r2SCAN+rVV10 run on CsGdCl4 (P-1) finished: AFM–PM transition temperature T_N = 0.53 K, magnetic ordering temperature in the mean-field approximation = 2.3 K, Weiss temperature = -0.42 K, total magnon bandwidth W_mag = 0.21 meV, maximum magnon velocity = 0.065 km s⁻¹, minimum spin-wave velocity = 0.01 km s⁻¹
r2SCAN run on TaRu6In5 (Cmmm) finished: Ta 5d PDOS at E_F (states/eV/Ta atom) = 0.23, Ru 4d PDOS at E_F (states/eV/Ru atom) = 0.96, In 5s PDOS at E_F (states/eV/In atom) = 0.014, In 5p PDOS at E_F (states/eV/In atom) = 0.14
r2SCAN run on Sc6NiAl2 (P-62m) finished: real part of the dielectric constant at a wavelength of 633 nm = -0.51, imaginary part of the dielectric function at 633 nm = 14
HSE06 run on HgWO4 (C2/c) finished: calculated bandgap energy = 3.74 eV
r2SCAN run on HfMoN2 (Pnma) finished: V/N = 10.8 A^3/atom
r2SCAN run on TmFe4B (P6/mmm) finished: optical absorption per unit volume of a small spherical particle in water between 400 and 700 nm = 15 μm²/μm³, optical absorption per unit volume of a small spherical particle in water between 700 and 1350 nm = 4.4 μm²/μm³
r2SCAN run on TaV2Sn (P4/mmm) finished: DOS at E_F = 0.75 per eV per atom
r2SCAN run on ScCo2Al (P4/mmm) finished: nearest-neighbour bond length d(Co–Al) = 2.58 Å, nearest-neighbour bond length d(Sc–Co) = 2.58 Å
r2SCAN run on Ti3Pt2Ga2 (C2/m) finished: Bader partial charge averaged over Ti sites = 1.33 e, Bader partial charge averaged over Pt sites = -1.64 e, Bader partial charge averaged over Ga sites = -0.35 e
r2SCAN run on La2Ga3Ge (P-6m2) finished: EFG V_zz (La) = 4.25 ×10²¹ V/m², EFG asymmetry parameter η at the La site = 0.00, magnitude of the La quadrupole coupling constant = 21.2 MHz, highest-frequency La NQR line = 4.54 MHz, EFG V_zz (Ge) = -7.46 ×10²¹ V/m², EFG asymmetry parameter η at the Ge site = 0.00
r2SCAN shifted to the HSE06 gap run on DyZn3P3 (P63/mmc) finished: RI at 589 nm (polarization ⊥ c) = 4.09, n_c(589 nm) = 4.13
r2SCAN run on BiPdO3 (P21/m) finished: ΔE_hull = 49 meV per atom, atomization energy per atom = 3.88 eV/atom, volumetric mass density = 9.34 g cm⁻³, spin-orbit-corrected formation energy per atom = -0.804 eV/atom
r2SCAN run on YPd2Ga (Pnma) finished: imaginary part of the interband dielectric function at 0.5 eV = 53, imaginary part of the interband dielectric function at 0.75 eV = 35, imaginary part of the interband dielectric function at 1 eV = 33, imaginary part of the interband dielectric function at 1.25 eV = 26, imaginary part of the interband dielectric function at 1.5 eV = 22, imaginary part of the interband dielectric function at 2 eV = 18
r2SCAN run on Ra3CaPb2O6 (P-3m1) finished: n(Pb 6s) per atom summed over filled states = 1.5, centroid of the occupied Pb 6s PDOS (E_VBM = 0) = -6.10 eV, n(Pb 6p) per atom summed over filled states = 1.5, centroid of the occupied Pb 6p PDOS (E_VBM = 0) = -2.03 eV, n(O 2p) per atom summed over filled states = 5.2, centroid of the occupied O 2p PDOS (E_VBM = 0) = -1.32 eV
r2SCAN run on Ni2IrSe4 (Imma) finished: N(E_F) including spin-orbit coupling = 0.55 per eV per atom
r2SCAN run on Zr2FeIr (P4/mmm) finished: bare conduction-electron plasma energy E_p = 4.53 eV, smallest principal value of unscreened ħω_p = 4.17 eV, lowest plasmon energy = 13.02 eV, fraction of incident sunlight absorbed by an opaque specimen = 42 %, VLT (10 nm film) = 24 %, hyperbolic window width = 0.00 eV
r2SCAN run on Mo2RhPd (P4/mmm) finished: wavelength at the reflectance minimum = 400 nm, reflectance R(λ_dip) = 63 %
r2SCAN+U run on Na4AgCu3F12 (Im-3) finished: n(Ag 4d) per atom summed over filled states = 9.9, DOS-weighted average of E − E_F over occupied Ag 4d states = -0.96 eV, n(Cu 3d) per atom summed over filled states = 9.0, DOS-weighted average of E − E_F over occupied Cu 3d states = -3.16 eV, n(F 2p) per atom summed over filled states = 5.7, DOS-weighted average of E − E_F over occupied F 2p states = -2.61 eV
r2SCAN+rVV10 run on Fr4US5 (I4) finished: Bader partial charge averaged over Fr sites = 0.81 e, Bader partial charge averaged over U sites = 2.16 e, Bader partial charge averaged over S sites = -1.08 e
r2SCAN run on PrAuIn (P-62m) finished: N(E_F) including spin-orbit coupling = 0.46 per eV per atom
r2SCAN run on Ag2Te2O7 (Imma) finished: imaginary part of the interband dielectric function at 3 eV = 1.9, imaginary part of the interband dielectric function at 5 eV = 1.5
r2SCAN run on RbNa2NpO5 (Immm) finished: V/N = 15.9 A^3/atom
r2SCAN run on BaPd3 (R-3m) finished: ħω_p = 2.40 eV, r.m.s. Fermi speed = 2.38 ×10⁵ m/s, electrical resistivity times electron MFP = 26.1 ×10⁻¹⁶ Ω m², minimum plasma energy ħω_p = 1.89 eV, max. plasma freq. = 2.61 eV, ρ × λ (best axis) = 22.3 ×10⁻¹⁶ Ω m²
r2SCAN run on EuPdGe (P21/c) finished: n(Eu 5d) per atom summed over filled states = 1.5, DOS-weighted average of E − E_F over occupied Eu 5d states = -3.07 eV, n(Eu 4f) per atom summed over filled states = 6.8, DOS-weighted average of E − E_F over occupied Eu 4f states = -0.38 eV, n(Pd 4d) per atom summed over filled states = 9.2, DOS-weighted average of E − E_F over occupied Pd 4d states = -3.53 eV